{"formula": "Ta6Nb2CN3", "sg": "P2/m, monoclinic", "case": "neutral N vacancy (site 1 of 3), 24-atom cell, from the pure elements", "xc": "r2SCAN", "defect formation energy [eV]": 2.93}
{"formula": "Sc2HfZn6", "sg": "P6/mmm, hexagonal", "case": "neutral antisite Sc on the Zn sublattice, 27-atom cell, from the pure elements", "xc": "vdW-DF3-opt2", "remark": "doubtful: it includes the strain energy of another functional's geometry", "defect formation energy [eV]": 1.17}
{"formula": "YRuIn3", "sg": "Pm-3m, cubic", "case": "neutral Y vacancy, 30-atom cell, from the pure elements", "xc": "r2SCAN", "defect formation energy [eV]": 2.00}
{"formula": "RbO8", "sg": "P4/mmm", "case": "neutral O interstitial, 36-atom cell, O-rich", "xc": "HSE06+D3(BJ)", "remark": "doubtful: it includes the strain energy of another functional's geometry", "defect formation energy [eV]": 2.80}